Calculated properties

According to r²SCAN, CuRhSe4 [P21/c] has a calculated bandgap energy of 0.00 eV.